Computed values

compound; symmetry; theory; distance to the next valence band [eV]
C10H12Cl2N2Si; C2/c; r2SCAN+rVV10; 0.00
Rb2K3IO6; C2/m; DFT (r2SCAN); 0.00
Y2SnSe4; Cmcm; r2SCAN+rVV10; 0.09
CsLaCdO3; P21/m; DFT (r2SCAN); 0.00